Computed values

## BaMgAg2In [I-4m2]
r2SCAN meta-GGA results
g(E_F): 0.54 per eV per atom

## Pd7Ga2Sn [I4/mmm]
r2SCAN meta-GGA results
principal component of the electric field gradient at the gallium site: -0.42 ×10²¹ V/m²
electric field gradient asymmetry η at the gallium nucleus: 0.00
magnitude of C_Q(Ga): 1.74 MHz
frequency of the uppermost Ga NQR line: 0.871 MHz
principal component of the electric field gradient at the tin site: -3.23 ×10²¹ V/m²
electric field gradient asymmetry η at the tin nucleus: 0.00

## KNaMoO2F4 [P4/nmm]
r2SCAN meta-GGA results
ΔE_hull: 158 meV per atom
cohesion energy: 4.46 eV atom⁻¹
theoretical density: 3.00 g/cm3

## YMnO3 [P2_1/c]
r²SCAN+U results
electron effective mass m_n* (density of states): 2.4 m₀
conduction-band effective DOS at room temperature: 9.3e+19 cm^-3
energy difference from the first conduction band to the next with the same spin: 0.06 eV
effective mass (holes): 2.8 m₀
m_dh*: 2.8 m₀
300 K effective density of valence-band states N_V: 1.2e+20 cm^-3

## BaAlNbO5 [C2/c]
r2SCAN meta-GGA results
average Bader volume of Ba: 23.2 Å^3
average Bader volume of Al: 3.7 Å^3
average Bader volume of Nb: 8.9 Å^3
average Bader volume of O: 15.4 Å^3

## ScZr2NiAu2Al3 [Amm2]
r2SCAN meta-GGA results
average Bader volume of Sc: 11.0 Å^3
average Bader volume of Zr: 14.6 Å^3
average Bader volume of Ni: 25.5 Å^3
average Bader volume of Au: 30.5 Å^3
average Bader volume of Al: 10.5 Å^3

## LiRa2RuO6 [Fm-3m]
r2SCAN meta-GGA results
calculated E_gap: 0.0 eV

## Ba4As2BrCl [P2/m]
r²SCAN+rVV10 results
magnitude of C_Q(Cl): 2.60 MHz
frequency of the uppermost Cl NQR line: 1.30 MHz

## C4H4Li2O6 [Cc]
r²SCAN+rVV10 results
hole eff. mass (12° from bc-plane normal): 6.9 m₀
hole effective mass along the b axis: 24 m₀
hole effective mass m_h* at 12° from [001]: 27 m₀

## La2SbO5F [P2_1/c]
r2SCAN meta-GGA results
second-order elastic constant C11: 222 GPa
second-order elastic constant C12: 103 GPa
second-order elastic constant C13: 89.4 GPa
second-order elastic constant C22: 211 GPa
second-order elastic constant C23: 110 GPa
second-order elastic constant C33: 276 GPa

## BaCu2F8 [C2]
r²SCAN shifted to the HSE06 gap results
refractive index along the a axis at 589 nm: 1.75
index of refraction for b-polarized light (589 nm): 1.77
refractive index along c* at a wavelength of 589 nm: 1.92

## Li2CuPdCl6 [P1]
r2SCAN meta-GGA results
NN Cu–Cl separation: 2.23 Å
NN Pd–Cl separation: 2.31 Å
NN Li–Cl separation: 2.41 Å

## Fr2NaLuI6 [Fm-3m]
HSE06 hybrid DFT results
calculated direct gap E_g^dir: 4.44 eV
calculated band gap with SOC: 4.18 eV
calculated direct band gap with SOC: 4.18 eV

## Cs4AuSF [I4mm]
r²SCAN+rVV10 results
mean Bader charge on cesium atoms: 0.79 e
mean Bader charge on gold atoms: -0.80 e
mean Bader charge on sulfur atoms: -1.49 e
mean Bader charge on fluorine atoms: -0.88 e

## Sc2AgIn3 [Pmm2]
r2SCAN meta-GGA results
heat of formation: -0.4 eV atom⁻¹

## YHf3Ru4 [R-3m]
r2SCAN meta-GGA results
principal component of the electric field gradient at the yttrium site: 0.25 ×10²¹ V/m²
electric field gradient asymmetry η at the yttrium nucleus: 0.00